Simulation summary

1. Y₃Cu₂Au₄ (C2/m, no. 12): r2SCAN calculated energy gap including spin-orbit interaction 0.00 eV
2. Fe₅NiPt₂ (Pbam, no. 55): r2SCAN calculated energy gap including spin-orbit interaction 0.00 eV
3. Mg₂Rh₄AlSn (P4/mmm, no. 123): r2SCAN calculated energy gap including spin-orbit interaction 0.00 eV
4. Y2Pd9Sn (P4/mmm): r2SCAN calculated energy gap including spin-orbit interaction 0.00 eV
5. Cu₄TeSe₅ (Pmmn, no. 59): r2SCAN calculated energy gap including spin-orbit interaction 0.00 eV
6. C₁₃H₁₀FNO₄S (Pc, no. 7): HSE06 calculated energy gap including spin-orbit interaction 3.72 eV
7. PdSnTe (Pca2₁, no. 29): HSE06 calculated energy gap including spin-orbit interaction 0.00 eV
8. Eu2Au3In4 (P-62m): r2SCAN calculated energy gap including spin-orbit interaction 0.00 eV
9. Sr2AuIn6 (P-3m1): r2SCAN calculated energy gap including spin-orbit interaction 0.00 eV
10. Hf₄Ta₂Zn₃C₃ (C2/c, no. 15): r2SCAN calculated energy gap including spin-orbit interaction 0.00 eV
11. SrLa₂YIr (P4/mmm, no. 123): r2SCAN calculated energy gap including spin-orbit interaction 0.00 eV
12. Co3Bi2Se2 (C2/m): r²SCAN+rVV10 calculated energy gap including spin-orbit interaction 0.00 eV
13. Ta6S (P-1): r2SCAN calculated energy gap including spin-orbit interaction 0.00 eV
14. Sr₄Hf₃ZrO₁₂ (P1̄, no. 2): HSE06 calculated energy gap including spin-orbit interaction 5.61 eV
15. Cs₄Rb₃AgCl₈ (C2/m, no. 12): HSE06 calculated energy gap including spin-orbit interaction 4.64 eV
16. Au₄GeBi₂ (P2₁/m, no. 11): HSE06 calculated energy gap including spin-orbit interaction 0.00 eV
17. MgHfPdZn (F-43m): r2SCAN calculated energy gap including spin-orbit interaction 0.00 eV
18. NaMn2Sb3O6 (C2/m): r²SCAN+U calculated energy gap including spin-orbit interaction 0.00 eV
19. SrMg₂Ir₂ (I4/mmm, no. 139): HSE06 calculated energy gap including spin-orbit interaction 0.00 eV
20. Sc₅ZrIr₄ (P4/mmm, no. 123): r2SCAN calculated energy gap including spin-orbit interaction 0.00 eV
21. GaHfTe (P4/nmm, no. 129): HSE06 calculated energy gap including spin-orbit interaction 0.00 eV
22. BaSb₂ (P2₁/m, no. 11): r²SCAN+rVV10 calculated energy gap including spin-orbit interaction 0.00 eV
23. Ac₂Fe₂Ge₂N (C2/m, no. 12): r2SCAN calculated energy gap including spin-orbit interaction 0.00 eV
24. Ni₁₃Pt₃ (Amm2, no. 38): r2SCAN calculated energy gap including spin-orbit interaction 0.00 eV
25. Sr2MnRh4Sn3 (P-4m2): r2SCAN calculated energy gap including spin-orbit interaction 0.00 eV
26. Ni₃Sb₂S₂ (I2₁3, no. 199): r2SCAN calculated energy gap including spin-orbit interaction 0.00 eV
27. Hf₂VS₄ (C2/m, no. 12): r2SCAN calculated energy gap including spin-orbit interaction 0.00 eV
28. Th₅Fe₁₉P₁₂ (C2/m, no. 12): r2SCAN calculated energy gap including spin-orbit interaction 0.00 eV
29. NiRh3Pt (C2/m): r2SCAN calculated energy gap including spin-orbit interaction 0.00 eV
30. CaRhIrP2 (C2/m): r2SCAN calculated energy gap including spin-orbit interaction 0.00 eV
31. Pd₂AuSn₄ (C2/m, no. 12): r2SCAN calculated energy gap including spin-orbit interaction 0.00 eV
32. As8Te3 (R-3m): HSE06 calculated energy gap including spin-orbit interaction 0.00 eV